When the reaction Ru(cymene)(tmm)* → Ru(CH2C(CH)CH2)(cymene)* + H* on Ru(0001) precovered with 7.5 NH per nm² (1.59 nm² cell, cymene: p-cymene, tmm: trimethylenemethane) is calculated with harmonic transition-state theory on optB88-vdW//rev-vdW-DF2 (remark: the same calculation in rev-vdW-DF2 missed its lab check on clean surfaces' barriers; the layer has a lower arrangement that the search missed; any barrier to entering the layer is left out; may be too fast, as any rise to the separated fragments isn't counted), the log10 γ (reaction probability per gas-phase collision with the surface, no blocking by the layer, 300 °C) is -2.9.
We ran harmonic transition-state theory on rev-vdW-DF2 on H2O* → OH* + H* on Mo(110) already carrying 2.9 × 10¹⁴ (CH3)3CN/cm² (lateral cell area: 1.75 nm²) (remark: this method missed its lab check on clean surfaces' barriers; any barrier to entering the layer is left out) and found that its log10 γ (reaction probability per gas-phase collision with the surface, no blocking by the layer, 300 °C) is -0.5.
We ran harmonic transition-state theory on optB88-vdW//rev-vdW-DF2 on the reaction IrCl3* → IrCl2* + Cl* on Ir(111) precovered with 21.3 B per nm² (1.03 nm² cell) (remark: the same calculation in rev-vdW-DF2 missed its lab check on clean surfaces' barriers; the barrier may be too high, as the path starts above the reactants' lowest state; the saddle has no imaginary mode on a rigid slab; the surface itself rearranges; the search may have missed a lower arrangement of the layer; may be too fast, as any rise to the separated fragments isn't counted) and found that its reactive sticking coefficient at 300 °C (log10) is 0.0.
We ran harmonic transition-state theory on RPBE//rev-vdW-DF2 on the reaction Ti(N(CH3)2)4* → Ti(CH3NCH2)(N(CH3)2)3* + H* on Si-terminated C54-TiSi2(111) precovered with 3.9 N(CH3)2 per nm² (lateral cell area: 1.82 nm²) (remark: the search may have missed a lower arrangement of the layer; may be too fast, as any rise to the separated fragments isn't counted) and found that its log10 γ (reaction probability per gas-phase collision with the surface, no blocking by the layer, 300 °C) is -24.6.
We ran harmonic transition-state theory on optB88-vdW//rev-vdW-DF2 on hydrogen transfer from adsorbed BH2N(C(CH3)(NCH3))(CH3) to the Cu(111) surface leaving adsorbed BHN(C(CH3)(NCH3))(CH3) (remark: the same calculation in rev-vdW-DF2 missed its lab check on barriers) and found that its reactive sticking coefficient at 300 °C (log10) is -1.4.
When the reaction Co(iPr-amd)2* → Co(CH3CH(CH3)NC(CH3)NC(CH3)CH3)(iPr-amd)* + H* on Co/Si-terminated CoSi(100) precovered with 10.2 H per nm² (1.56 nm² cell, iPr-amd: N,N'-diisopropylacetamidinate) is calculated with harmonic transition-state theory on r2SCAN+rVV10//rev-vdW-DF2 (remark: the same calculation in rev-vdW-DF2 missed its lab check on clean surfaces' barriers; the barrier may be far too high, as the path may not begin at the reactant's lowest pose; the energy of spin polarization is rev-vdW-DF2's; the slab's lower magnetic state isn't used; may be too fast, as any rise to the separated fragments isn't counted; may be bound too weakly, as this method favours another spin), the log10 γ (reaction probability per gas-phase collision with the surface, no blocking by the layer, 300 °C) is -3.3.
When the step NH3* → NH2* + H* on N-precovered CsCl-type RuSi(110) (Ru/Si termination, 6.2 N nm⁻²) (lateral cell area: 0.97 nm²) is calculated with harmonic transition-state theory on r2SCAN+rVV10//rev-vdW-DF2 (remark: the same calculation in rev-vdW-DF2 missed its lab check on clean surfaces' barriers; the surface itself rearranges; any barrier to entering the layer is left out), the log10 γ (reaction probability per gas-phase collision with the surface, no blocking by the layer, 300 °C) is -3.1.
When AlH(CH3)2* dissociation to AlH(CH3)* and CH3* on Al–Ir-terminated IrAl(110) with an adlayer of 3.9 Al atoms nm⁻² (lateral cell area: 1.02 nm²) is calculated with harmonic transition-state theory on RPBE//rev-vdW-DF2 (remark: the saddle is mainly another motion than the bond's breaking), the reactive sticking coefficient at 300 °C (log10) is -0.1.
When Rh(CH2CHCH2)(CO)2* → Rh(CH2CHCH)(CO)2* + H* on Al/Rh-terminated RhAl(110) with 2.0 preadsorbed CH3CH(CH2)CH3 per nm² (lateral cell area: 1.01 nm²) is calculated with harmonic transition-state theory on optB88-vdW//rev-vdW-DF2 (remark: the same calculation in rev-vdW-DF2 missed its lab check on clean surfaces' barriers; the barrier may be too high, as the path starts above the reactants' lowest state; may be too fast, as any rise to the separated fragments isn't counted), the log10 γ (reaction probability per gas-phase collision with the surface, no blocking by the layer, 300 °C) is 0.0.
When the elementary step (CH3)2NNH2(ad) → CH3N(CH2)NH2(ad) + H(ad) on acac-modified Rh(111) (ligand density 1.9 nm⁻²) (1.57 nm² cell, acac: acetylacetonate) is calculated with harmonic transition-state theory on RPBE//rev-vdW-DF2 (remark: the barrier may be too high, as the path starts above the reactants' lowest state; any barrier to entering the layer is left out; may be too fast, as any rise to the separated fragments isn't counted), the log10 γ (reaction probability per gas-phase collision with the surface, no blocking by the layer, 300 °C) is -12.1.
We ran harmonic transition-state theory on RPBE//rev-vdW-DF2 on the reaction SiH3N(CH3)2* → N(CH3)2* + SiH3* on Ni-terminated δ-Ni2Si(100) (axes b < a < c) precovered with 2.9 PF3 per nm² (1.05 nm² cell) (remark: may be too fast, as any rise to the separated fragments isn't counted) and found that its log10 γ (reaction probability per gas-phase collision with the surface, no blocking by the layer, 300 °C) is -10.9.
We ran harmonic transition-state theory on r2SCAN+rVV10//rev-vdW-DF2 on SiH4* → SiH3* + H* on F-precovered, Si-terminated tetragonal WSi2(112) (16.9 F/nm²) (lateral cell area: 1.24 nm²) (remark: the same calculation in rev-vdW-DF2 missed its lab check on clean surfaces' barriers; the layer has a lower arrangement that the search missed; the surface itself rearranges; the layer rearranges into a higher form than its reference, and a lower one may exist; may include a further rebuilding of the surface) and found that its log10 γ (reaction probability per gas-phase collision with the surface, no blocking by the layer, 300 °C) is -16.3.
We ran harmonic transition-state theory on r2SCAN+rVV10//rev-vdW-DF2 on the reaction AlH3(N(CH3)3)* → AlH2(N(CH3)3)* + H* on Al-terminated RuAl(100) precovered with 13.0 F per nm² (1.07 nm² cell) (remark: the same calculation in rev-vdW-DF2 missed its lab check on clean surfaces' barriers; the surface itself rearranges; the layer rearranges into a higher form than its reference, and a lower one may exist; no saddle, as the path falls straight to the products; may be too fast, as any rise to the separated fragments isn't counted) and found that its log10 γ (reaction probability per gas-phase collision with the surface, no blocking by the layer, 300 °C) is 0.0.
When the reaction AlH3(N(CH3)3)* → AlH2(N(CH3)3)* + H* on Al-terminated γ-TiAl(110) precovered with 6.6 I per nm² (lateral cell area: 1.37 nm²) is calculated with harmonic transition-state theory on RPBE//rev-vdW-DF2 (remark: the surface itself rearranges; the layer rearranges into a higher form than its reference, and a lower one may exist; may include a further rebuilding of the surface; any barrier to entering the layer is left out; no saddle was found on the path; may be too fast, as any rise to the separated fragments isn't counted), the log10 γ (reaction probability per gas-phase collision with the surface, no blocking by the layer, 300 °C) is -10.3.
When SiH4* → SiH3* + H* on F-precovered, Si-terminated NbSi2(10-12) (16.3 F/nm²) (lateral cell area: 1.53 nm²) is calculated with harmonic transition-state theory on r2SCAN+rVV10//rev-vdW-DF2 (remark: the same calculation in rev-vdW-DF2 missed its lab check on clean surfaces' barriers; the layer has a lower arrangement that the search missed; the surface itself rearranges; the layer rearranges into a higher form than its reference, and a lower one may exist; may include a further rebuilding of the surface), the log10 γ (reaction probability per gas-phase collision with the surface, no blocking by the layer, 300 °C) is -14.5.
When the reaction SiH2I2* → SiHI2* + H* on Si-terminated Mo3Si(110) precovered with 5.9 I per nm² (1.35 nm² cell) is calculated with harmonic transition-state theory on optB88-vdW//rev-vdW-DF2 (remark: the same calculation in rev-vdW-DF2 missed its lab check on clean surfaces' barriers; the layer rearranges into a higher form than its reference, and a lower one may exist; any barrier to entering the layer is left out), the log10 γ (reaction probability per gas-phase collision with the surface, no blocking by the layer, 300 °C) is -10.6.
We ran harmonic transition-state theory on r2SCAN+rVV10//rev-vdW-DF2 on the reaction Pt(CH3)3(Cp)* → Pt(CH2)(CH3)2(Cp)* + H* on Si-terminated PtSi(011) (axes b < a < c) precovered with 2.5 H per nm² (1.58 nm² cell) (remark: the same calculation in rev-vdW-DF2 missed its lab check on clean surfaces' barriers; any barrier to entering the layer is left out; may be too fast, as any rise to the separated fragments isn't counted) and found that its log10 γ (reaction probability per gas-phase collision with the surface, no blocking by the layer, 300 °C) is -5.8.
When the reaction AlH3(N(CH3)3)* → AlH3* + N(CH3)3* on Al/Ni-terminated NiAl(110) precovered with 2.4 dmap per nm² (1.64 nm² cell, dmap: 1-dimethylamino-2-propoxide) is calculated with harmonic transition-state theory on r2SCAN+rVV10//rev-vdW-DF2 (remark: the same calculation in rev-vdW-DF2 missed its lab check on clean surfaces' barriers; the layer has a lower arrangement that the search missed; the barrier may be far too high, as the path may not begin at the reactant's lowest pose; any barrier to entering the layer is left out; may be too fast, as any rise to the separated fragments isn't counted), the log10 γ (reaction probability per gas-phase collision with the surface, no blocking by the layer, 300 °C) is 0.0.
When the splitting of Co(CH2CHCH2)(CO)3* into Co(CH2CHCH2)(CO)2* and CO* on the silicon-terminated (111) face of CoSi2 already carrying 6.1 adsorbed cobalt atoms per square nanometer (lateral cell area: 1.49 nm²) is calculated with harmonic transition-state theory on RPBE//rev-vdW-DF2 (remark: the barrier may be far too high, as the path may not begin at the reactant's lowest pose; may be too fast, as any rise to the separated fragments isn't counted), the reactive sticking coefficient at 300 °C (log10) is -2.8.
When the reaction Cu(P(CH3)3)(acac)* → Cu(P(CH3)3)* + acac* on Al-terminated θ-CuAl2(001) precovered with 2.7 CH3CH(CH2)CH3 per nm² (1.83 nm² cell, acac: acetylacetonate) is calculated with harmonic transition-state theory on rev-vdW-DF2 (remark: this method missed its lab check on clean surfaces' barriers; the layer rearranges into a higher form than its reference, and a lower one may exist; the search may have missed a lower arrangement of the layer; no saddle, as the path falls straight to the products; may be too fast, as any rise to the separated fragments isn't counted), the log10 γ (reaction probability per gas-phase collision with the surface, no blocking by the layer, 300 °C) is 0.0.
We ran harmonic transition-state theory on r2SCAN+rVV10//rev-vdW-DF2 on the reaction Ni(CH2CHCH2)(Cp)* → Ni(CH2CHCH)(Cp)* + H* on Ni/Si-terminated NiSi(111) precovered with 5.2 Cl per nm² (1.16 nm² cell) (remark: the same calculation in rev-vdW-DF2 missed its lab check on clean surfaces' barriers; the layer rearranges into a higher form than its reference, and a lower one may exist; the search may have missed a lower arrangement of the layer; the barrier may be too low, as DFT didn't follow the whole path; any barrier to entering the layer is left out; may be too fast, as any rise to the separated fragments isn't counted) and found that its log10 γ (reaction probability per gas-phase collision with the surface, no blocking by the layer, 300 °C) is -3.7.
When the reaction SiH3N(CH3)2* → N(CH3)2* + SiH3* on Si-terminated MnP-type RhSi(011) (axes b < a < c) precovered with 10.1 F per nm² (lateral cell area: 1.58 nm²) is calculated with harmonic transition-state theory on RPBE//rev-vdW-DF2 (remark: the layer has a lower arrangement that the search missed; the barrier may be far too high, as the path may not begin at the reactant's lowest pose; the surface itself rearranges; counts from the reactant's rearranged layer; the top may be too high, as its layer is in a higher form than the reactant's; may include a further rebuilding of the surface; any barrier to entering the layer is left out; only an estimate, as no saddle converged; may be too fast, as any rise to the separated fragments isn't counted; further bonds break past the saddle), the log10 γ (reaction probability per gas-phase collision with the surface, no blocking by the layer, 300 °C) is -11.9.
We ran harmonic transition-state theory on rev-vdW-DF2 on HCl* → Cl* + H* bond scission on Si-terminated TaSi2 (10-12) pre-covered with 9.2 Cl nm⁻² (lateral cell area: 1.53 nm²) (remark: this method missed its lab check on clean surfaces' barriers; the layer has a lower arrangement that the search missed; the surface itself rearranges; the layer rearranges into a higher form than its reference, and a lower one may exist; may include a further rebuilding of the surface; the layer is metastable) and found that its log10 γ (reaction probability per gas-phase collision with the surface, no blocking by the layer, 300 °C) is -11.6.
We ran harmonic transition-state theory on rev-vdW-DF2 on the splitting of Al(C2H5)3* into Al(C2H5)2* and C2H5* on the aluminum-terminated (110) face of Al3Ta already carrying 5.0 adsorbed iodine atoms per square nanometer (lateral cell area: 1.4 nm²) (remark: this method missed its lab check on clean surfaces' barriers; the saddle has no imaginary mode on a rigid slab; any barrier to entering the layer is left out; may be too fast, as any rise to the separated fragments isn't counted) and found that its log10 γ (reaction probability per gas-phase collision with the surface, no blocking by the layer, 300 °C) is -2.1.